crystal; case; theory; remark; result
amorphous SiO2 with 4.1 OH per nm²; "reaction C4H11O2Si* + H2 → C4H12O2Si + H* at a full inhibitor layer of butyltrihydroxysilane (bound by Si(nBu)(OH)3 + H* → SiC4H11O2* + H2O; 2.8 per nm²), 1.45 nm² cell, gas at 10 Pa"; transition-state theory on HSE06-D3(BJ)//r²SCAN+rVV10; "r2SCAN+rVV10 missed its lab check on layers' densities and losses; one patch of a glass that a learned potential made; the slab has a lower form"; "activation energy for reaction out of the adsorbed state from the Arrhenius equation at 250 °C 2.62 eV; log10 of the forward rate constant from the adsorbed state (s⁻¹) at 250 °C -14.9; log10 of the rate constant of the reverse reaction in s⁻¹ at 250 °C -4.2; kB T² d ln k_des/dT for the gaseous product at 250 °C 1.31 eV; log10 k in s⁻¹ for the product desorption step at 250 °C 6.8; log10 of the reactive uptake coefficient at 250 °C -27.4"
bare (110) face of tungsten; "reaction MoCp2H2 → MoH(C5H5)2* + H* (MoCp2H2 = bis(cyclopentadienyl)dihydridomolybdenum) at a full inhibitor layer of aniline (bound by aniline → C6H6N* + ½ H2; 2.7 per nm²), less one molecule per cell,, at a gas pressure of 10 Pa, in a 1.48 nm² simulation cell"; transition-state theory on rev-vdW-DF2//r²SCAN+rVV10; "not checked against measurements; from a constrained structure, not a true saddle; with estimated vibrations"; "activation energy for reaction out of the adsorbed state from the Arrhenius equation at 250 °C 0.40 eV; log10 of the forward rate constant from the adsorbed state (s⁻¹) at 250 °C 9.2; log10 of the reactive uptake coefficient at 250 °C 0.0"
amorphous Si3N4 film surface with NH2 and NH site densities of 4.3 and 4.3 nm⁻², respectively; "reaction N-H* + MoO2Cl2 → N-MoO2Cl* + HCl at a full inhibitor layer of octylphosphonic acid (bound by OctPO3H2 + NH2* → PC8H18O3* + NH3; 4.3 per nm²), at a gas pressure of 10 Pa, in a 1.16 nm² simulation cell"; transition-state theory on rev-vdW-DF2//r²SCAN+rVV10; "not checked against measurements; from a constrained structure, not a true saddle; its edge-sharing tetrahedra may be unusually reactive; one patch of a glass that a learned potential made; other bonds change too; the slab has a lower form; the true top may be higher; with estimated vibrations"; "activation energy for reaction out of the adsorbed state from the Arrhenius equation at 400 °C 1.93 eV; log10 of the forward rate constant from the adsorbed state (s⁻¹) at 400 °C -2.1; log10 of the reactive uptake coefficient at 400 °C -17.5"
bare (100) face of TiN; "reaction Mo(CO)6 → Mo(CO)5* + CO* at a full inhibitor layer of pivalic acid (bound by tBuCOOH → C5H9O2* + ½ H2; 3.9 per nm²), less one molecule per cell,, at a gas pressure of 10 Pa, in a 1.78 nm² simulation cell"; transition-state theory on rev-vdW-DF2//r²SCAN+rVV10; "not checked against measurements; its electronic state is in doubt; with estimated vibrations"; "activation energy for reaction out of the adsorbed state from the Arrhenius equation at 250 °C 2.98 eV; log10 of the forward rate constant from the adsorbed state (s⁻¹) at 250 °C -18.1; log10 of the rate constant of the reverse reaction in s⁻¹ at 250 °C -8.9"
amorphous Al2O3 with 7.2 OH per nm², carrying the product of O-H* + MoOF4 → O-MoOF3* + HF; reaction MoOF3* + H2 → MoHOF2* + HF, 1.11 nm² cell, gas at 10 Pa; transition-state theory on ωB97M-V//r²SCAN+rVV10; "not checked against measurements; a lower path may exist; one patch of a glass that a learned potential made; the slab has a lower form"; "activation energy for reaction out of the adsorbed state from the Arrhenius equation at 250 °C 1.44 eV; log10 of the forward rate constant from the adsorbed state (s⁻¹) at 250 °C -3.3; log10 of the rate constant of the reverse reaction in s⁻¹ at 250 °C 9.7; log10 of the reactive uptake coefficient at 250 °C -16.2"
NiSi(010) without adsorbates, in the Pnma convention that takes b as the shortest axis; "reaction MoO2Cl2 → MoOCl2* + O* at a full inhibitor layer of (dimethylamino)trimethylsilane (bound by SiMe3(NMe2) → SiC5H14N* + ½ H2; 0.9 per nm²), at a gas pressure of 10 Pa, in a 1.13 nm² simulation cell"; transition-state theory on r²SCAN+rVV10; "not checked against measurements; from a constrained structure, not a true saddle; the slab has a lower form; with estimated vibrations"; "activation energy for reaction out of the adsorbed state from the Arrhenius equation at 400 °C 0.01 eV; log10(A / s⁻¹) for the reaction from the adsorbed state at 400 °C 13.2; log10 of the forward rate constant from the adsorbed state (s⁻¹) at 400 °C 13.1; log10 of the rate constant of the reverse reaction in s⁻¹ at 400 °C 11.3; log10 of the gross forward rate per site in s⁻¹ at 400 °C, not corrected for the reverse reaction 4.2"
bare Mo(110); reaction Ru(acac)2(CO)2 → Ru(acac)(CO)2* + acac* (Ru(acac)2(CO)2 = bis(acetylacetonato)dicarbonylruthenium), 1.54 nm² cell, gas at 10 Pa; transition-state theory on r²SCAN+rVV10; "this method missed its lab check on sticking probabilities; a higher saddle may lie on the way; a lower path may exist; a structure isn't fully relaxed; an unconfirmed saddle; the adsorbed molecule has a nearly broken bond; the saddle may be that of another motion; with estimated vibrations"; "activation energy for reaction out of the adsorbed state from the Arrhenius equation at 250 °C 0.09 eV; log10(A / s⁻¹) for the reaction from the adsorbed state at 250 °C 11.9; log10 of the forward rate constant from the adsorbed state (s⁻¹) at 250 °C 11.0"
amorphous HfO2 with 6.7 OH per 100 Å² of surface; "reaction O-H* + HfCl4 → O-HfCl3* + HCl at a full inhibitor layer of trichloro(propyl)silane (bound by Si(nPr)Cl3 + H* → SiC3H7Cl2* + HCl; 2.5 per nm²), less one molecule per cell,, at a gas pressure of 10 Pa, in a 1.19 nm² simulation cell"; transition-state theory on rev-vdW-DF2//r²SCAN+rVV10; "not checked against measurements; one patch of a glass that a learned potential made; with estimated vibrations"; "activation energy for reaction out of the adsorbed state from the Arrhenius equation at 250 °C 0.87 eV; log10 of the forward rate constant from the adsorbed state (s⁻¹) at 250 °C 4.8; log10 of the rate constant of the reverse reaction in s⁻¹ at 250 °C 8.3; kB T² d ln k_des/dT for the gaseous product at 250 °C 0.18 eV; log10 k in s⁻¹ for the product desorption step at 250 °C 12.5; log10 of the reactive uptake coefficient at 250 °C -0.1"